Calculated properties

Within r2SCAN + spin-orbit coupling, Mg2MoNi9 (R3m) is found to have a Mo orbital moment for magnetization along the c axis of 0.003 Bohr magnetons and a molybdenum orbital moment m_orb for S ∥ a of 0.000 Bohr magnetons.
YFe2In (Pmma) was studied in r2SCAN + spin-orbit coupling, where its Y orbital moment for magnetization along the c axis equals -0.009 Bohr magnetons, its In orbital moment for magnetization along the c axis equals 0.002 Bohr magnetons, its yttrium orbital moment m_orb for S ∥ a equals -0.006 Bohr magnetons and its indium orbital moment m_orb for S ∥ a equals -0.003 Bohr magnetons.
Within r2SCAN + spin-orbit coupling, orthorhombic Fe₂CoSi (Immm) is found to have a Fe orbital moment for magnetization along the c axis of 0.050 Bohr magnetons and a Fe orbital moment for magnetization along the b axis of 0.046 Bohr magnetons.
Ni7Rh2Cu (P-1) was studied in r2SCAN + spin-orbit coupling, where its μ_orb of Rh (spins ∥ [1 −0.13 −0.19]) equals 0.046 Bohr magnetons, its μ_orb of Cu (spins ∥ [1 −0.13 −0.19]) equals 0.003 Bohr magnetons, its μ_orb of Rh (spins ∥ [0.20 1 0.02]) equals 0.058 Bohr magnetons and its μ_orb of Cu (spins ∥ [0.20 1 0.02]) equals 0.001 Bohr magnetons.
orthorhombic La₂Ni₉Sb (Cmmm) was studied in r2SCAN + spin-orbit coupling, where its La orbital moment for magnetization along the b axis equals -0.004 Bohr magnetons and its La orbital moment for magnetization along the c axis equals -0.002 Bohr magnetons.
Within r2SCAN + spin-orbit coupling, CoPd (Pmma) is found to have a Pd orbital moment for magnetization along the c axis of 0.031 Bohr magnetons and a Pd orbital moment for magnetization along the b axis of 0.029 Bohr magnetons.
monoclinic FePt (C2/m) was studied in r2SCAN + spin-orbit coupling, where its μ_orb of Fe (spins ∥ [−0.46 0 1]) equals 0.078 Bohr magnetons, its μ_orb of Pt (spins ∥ [−0.46 0 1]) equals 0.074 Bohr magnetons, its Fe orbital moment for magnetization along the b axis equals 0.059 Bohr magnetons and its Pt orbital moment for magnetization along the b axis equals 0.092 Bohr magnetons.
Within r2SCAN + spin-orbit coupling, Li2FeO3 (C2/m) is found to have a μ_orb of Fe (spins ∥ [−0.96 0 1]) of 0.002 Bohr magnetons and a m_orb(Fe) for M ∥ [101] of 0.017 Bohr magnetons.
monoclinic Sr₂Co₂P₂N (C2/m) was studied in r2SCAN + spin-orbit coupling, where its Co orbital moment for magnetization along the b axis equals 0.041 Bohr magnetons, its P orbital moment for magnetization along the b axis equals 0.003 Bohr magnetons, its m_orb(Co) for M ∥ [1 0 2̄] equals 0.044 Bohr magnetons and its m_orb(P) for M ∥ [1 0 2̄] equals 0.002 Bohr magnetons.
Within r2SCAN + spin-orbit coupling, tetragonal CoPd₂Pt₉ (P4/mmm) is found to have a Co orbital moment for magnetization along the c axis of 0.039 Bohr magnetons, a Pd orbital moment for magnetization along the c axis of -0.008 Bohr magnetons, a m_orb(Co) for M ∥ [110] of 0.041 Bohr magnetons and a m_orb(Pd) for M ∥ [110] of -0.014 Bohr magnetons.
tetragonal La₂MnAu₃Ge₄ (P4̄m2) was studied in r2SCAN + spin-orbit coupling, where its La orbital moment for magnetization along the c axis equals -0.001 Bohr magnetons, its Mn orbital moment for magnetization along the c axis equals 0.006 Bohr magnetons, its lanthanum orbital moment m_orb for S ∥ a equals -0.004 Bohr magnetons and its manganese orbital moment m_orb for S ∥ a equals 0.014 Bohr magnetons.
monoclinic Na₃Cd₂RuO₆ (C2/m) was studied in r2SCAN + spin-orbit coupling, where its μ_orb of Ru (spins ∥ [0.19 −0.04 1]) equals -0.012 Bohr magnetons and its μ_orb of Ru (spins ∥ [−0.17 1 0.09]) equals -0.008 Bohr magnetons.
Within r2SCAN + spin-orbit coupling, monoclinic CrRh₂Pt₈ (C2/m) is found to have a μ_orb of Cr (spins ∥ [−0.01 0 1]) of 0.118 Bohr magnetons, a μ_orb of Rh (spins ∥ [−0.01 0 1]) of 0.009 Bohr magnetons and a Rh orbital moment for magnetization along the b axis of 0.014 Bohr magnetons.
Within r2SCAN + spin-orbit coupling, rhombohedral YSc₃Fe₈ (R3m) is found to have an Y orbital moment for magnetization along the c axis of -0.007 Bohr magnetons and an yttrium orbital moment m_orb for S ∥ a of -0.007 Bohr magnetons.
Co2Ga2Sn (P-3m1) was studied in r2SCAN + spin-orbit coupling, where its μ_orb of Co (spins ∥ [0.50 1 −0.47]) equals 0.051 Bohr magnetons and its μ_orb of Co (spins ∥ [0.42 0.84 1]) equals 0.045 Bohr magnetons.
Within r2SCAN + spin-orbit coupling, tetragonal HfNbFe₂ (P4/mmm) is found to have an iron orbital moment m_orb for S ∥ a of 0.024 Bohr magnetons and a Fe orbital moment for magnetization along the b axis of 0.026 Bohr magnetons.
Within r2SCAN + spin-orbit coupling, monoclinic Na₂MnSn₂S₆ (C2/m) is found to have a μ_orb of Mn (spins ∥ [0.76 1 0.14]) of 0.005 Bohr magnetons and a μ_orb of Mn (spins ∥ [1 −0.26 −0.84]) of 0.004 Bohr magnetons.
Ca2FeNi3P4 (P-4m2) was studied in r2SCAN + spin-orbit coupling, where its Fe orbital moment for magnetization along the c axis equals 0.029 Bohr magnetons and its iron orbital moment m_orb for S ∥ a equals 0.058 Bohr magnetons.
ScCo2Al (Fm-3m) was studied in r2SCAN + spin-orbit coupling, where its Co orbital moment for magnetization along the c axis equals 0.026 Bohr magnetons and its cobalt orbital moment m_orb for S ∥ a equals 0.032 Bohr magnetons.
Within r2SCAN + spin-orbit coupling, cubic K₂MnF₆ is found to have a Mn orbital moment for magnetization along the c axis of -0.015 Bohr magnetons and a manganese orbital moment m_orb for S ∥ a of -0.015 Bohr magnetons.
Na2CaMnF6 (R3) was studied in r2SCAN + spin-orbit coupling, where its Mn orbital moment for magnetization along the c axis equals 0.002 Bohr magnetons and its manganese orbital moment m_orb for S ∥ a equals 0.002 Bohr magnetons.
Within r2SCAN + spin-orbit coupling, NiTeSe4 (C2/m) is found to have a μ_orb of Ni (spins ∥ [0.31 0.01 1]) of 0.024 Bohr magnetons and a μ_orb of Ni (spins ∥ [1 0.10 −0.69]) of 0.025 Bohr magnetons.
Y3Fe2Co7 (R-3m) was studied in r2SCAN + spin-orbit coupling, where its Fe orbital moment for magnetization along the c axis equals 0.054 Bohr magnetons and its iron orbital moment m_orb for S ∥ a equals 0.051 Bohr magnetons.
orthorhombic CoRh₆Pt₅ (Immm) was studied in r2SCAN + spin-orbit coupling, where its Co orbital moment for magnetization along the b axis equals 0.041 Bohr magnetons and its Co orbital moment for magnetization along the c axis equals 0.057 Bohr magnetons.
Within r2SCAN + spin-orbit coupling, hexagonal Co₆RhIr (P6̄m2) is found to have a Rh orbital moment for magnetization along the c axis of 0.063 Bohr magnetons, an Ir orbital moment for magnetization along the c axis of 0.115 Bohr magnetons, a rhodium orbital moment m_orb for S ∥ a of 0.063 Bohr magnetons and an iridium orbital moment m_orb for S ∥ a of 0.105 Bohr magnetons.
Within r2SCAN + spin-orbit coupling, TiNbV (P4/nmm) is found to have a Ti orbital moment for magnetization along the c axis of -0.013 Bohr magnetons, a Nb orbital moment for magnetization along the c axis of -0.002 Bohr magnetons, a titanium orbital moment m_orb for S ∥ a of -0.009 Bohr magnetons and a niobium orbital moment m_orb for S ∥ a of 0.001 Bohr magnetons.
CaVMnP2 (I-4m2) was studied in r2SCAN + spin-orbit coupling, where its Mn orbital moment for magnetization along the c axis equals 0.017 Bohr magnetons and its manganese orbital moment m_orb for S ∥ a equals 0.011 Bohr magnetons.
Fe6CoIr (Cmmm) was studied in r2SCAN + spin-orbit coupling, where its Ir orbital moment for magnetization along the c axis equals 0.071 Bohr magnetons, its Co orbital moment for magnetization along the b axis equals 0.069 Bohr magnetons and its Ir orbital moment for magnetization along the b axis equals 0.070 Bohr magnetons.
Within r2SCAN + spin-orbit coupling, tetragonal Y₂FeCoSi₂ (P4̄m2) is found to have a Fe orbital moment for magnetization along the c axis of 0.031 Bohr magnetons, a Co orbital moment for magnetization along the c axis of 0.048 Bohr magnetons, an iron orbital moment m_orb for S ∥ a of 0.042 Bohr magnetons and a cobalt orbital moment m_orb for S ∥ a of 0.041 Bohr magnetons.
rhombohedral Zr₃TaCo₈ (R3m) was studied in r2SCAN + spin-orbit coupling, where its Ta orbital moment for magnetization along the c axis equals 0.065 Bohr magnetons and its tantalum orbital moment m_orb for S ∥ a equals 0.059 Bohr magnetons.
Within r2SCAN + spin-orbit coupling, monoclinic Fe₂Ni₅Pt₅ (C2/m) is found to have a μ_orb of Fe (spins ∥ [1 0 −0.40]) of 0.067 Bohr magnetons and a Fe orbital moment for magnetization along the b axis of 0.077 Bohr magnetons.
orthorhombic CaMnOS (Pnma) was studied in r2SCAN + spin-orbit coupling, where its μ_orb of Mn (spins ∥ [1 0.23 0]) equals 0.004 Bohr magnetons and its μ_orb of Mn (spins ∥ [−0.10 1 0]) equals 0.002 Bohr magnetons.